Computed values

NiPd6Pt2 [C2/m] / r²SCAN / nearest-neighbour Ni–Pd distance 2.67 Å / nearest-neighbour Pd–Pt distance 2.68 Å
H3O7UV [P21/c] / r2SCAN+rVV10 / nearest-neighbour O–H distance 0.99 Å / nearest-neighbour V–O distance 1.58 Å / nearest-neighbour U–O distance 1.81 Å